* LiAuSn, (10-10)-oriented slab, ~8 Å thick: PBEsol density of states within about 0.2 eV of the Fermi level 0.311 states/eV per atom
* C16 Zr2Rh, (101) surface plane, film thickness 10.5 Å: LDA density of states within about 0.2 eV of the Fermi level 1.298 states/eV per atom
* MoFe2B4, (001)-oriented slab, ~12 Å thick: PBEsol density of states within about 0.2 eV of the Fermi level 0.507 states/eV per atom, spin polarisation near the Fermi level -47.16 %, largest spin moment on one atom 1.510 μB
* ScZrCu2 [P4/mmm, #123]: PBE density of states within about 0.2 eV of the Fermi level 1.101 states/eV per atom, mean Fermi velocity 2.687 10⁵ m/s
* NaBa3N [P63/mmc, #194], (11-20) surface plane, film thickness 12.5 Å: PBEsol density of states within about 0.2 eV of the Fermi level 0.820 states/eV per atom
* Si2SnGe [P4/mmm], (110) surface, 5.4 Å film: PBE (remark: doubtful) density of states within about 0.2 eV of the Fermi level 0.373 states/eV per atom
* YHg [Pm-3m, #221], (110) surface plane, film thickness 10.4 Å: PBEsol density of states within about 0.2 eV of the Fermi level 1.307 states/eV per atom
* fcc calcium, (110) surface plane, film thickness 11.7 Å: r2SCAN density of states within about 0.2 eV of the Fermi level 1.321 states/eV per atom
* ScZr2C3 [I4/mmm, #139]: LDA density of states within about 0.2 eV of the Fermi level 0.321 states/eV per atom
* TaMo2 [Fmmm, #69], (100) surface plane, film thickness 4.8 Å: PBEsol density of states within about 0.2 eV of the Fermi level 1.496 states/eV per atom
* ordered PtGe0.5Si0.5 [Pmn21, #31], (100) surface plane, film thickness 3.6 Å: PBEsol density of states within about 0.2 eV of the Fermi level 0.474 states/eV per atom
* ordered PtS0.5Te0.5 [R3m, #160], isolated sheet, 2 ML: LDA density of states within about 0.2 eV of the Fermi level 0.516 states/eV per atom
* ScIrSi3 [I4mm, #107], (100) surface plane, film thickness 8.1 Å: PBEsol density of states within about 0.2 eV of the Fermi level 0.408 states/eV per atom
* fcc copper, (311) surface plane, film thickness 10.8 Å: r2SCAN density of states within about 0.2 eV of the Fermi level 0.278 states/eV per atom
* HfTaN2 [P-6m2], (11-20) surface, 4.6 Å film: vdW-DF2 density of states within about 0.2 eV of the Fermi level 0.735 states/eV per atom
* Cu3Al2 [C2/m, #12], (001) surface plane, film thickness 5.2 Å: r2SCAN density of states within about 0.2 eV of the Fermi level 0.322 states/eV per atom